[Pb(C2H4NO2)(OH)(H2O)] in aqueous solution, distorted seesaw, singlet, ligand bound by 1 amine N and 1 carboxyl O; ligand, in any protonation state: glycinate by ωB97M-V/SMD//B3LYP-D4 with no outer waters -> Wiberg bond index between Pb and the carboxyl O of the ligand 0.29, Pb–ligand Wiberg bond order (amine N donor) 0.35, Pb–hydroxido Wiberg BO 0.57, Pb–OH2 Wiberg bond index 0.15